Computed values

Compound	Space group	Method	Result
ZrCu2As2	Pnma, no. 62	r2SCAN+rVV10	density 7.39 g/cm³; energy above competing phases 122 meV/atom; cohesive energy 4.54 eV/atom; states at Fermi level 0.09 per eV per atom
WRu2Ir	P4/mmm, no. 123	DFT-r2SCAN	density 16.91 g/cm³; energy above competing phases 63 meV/atom; cohesive energy 7.10 eV/atom; states at Fermi level 0.67 per eV per atom
PbCdZn4BeIn8Se20	P1	r2SCAN+rVV10	density 5.53 g/cm³; energy above competing phases 42 meV/atom; cohesive energy 3.26 eV/atom
Mn4Ni9Hg6	P4/m, no. 83	DFT-r2SCAN	density 11.71 g/cm³; energy above competing phases 165 meV/atom; cohesive energy 3.02 eV/atom; states at Fermi level 0.39 per eV per atom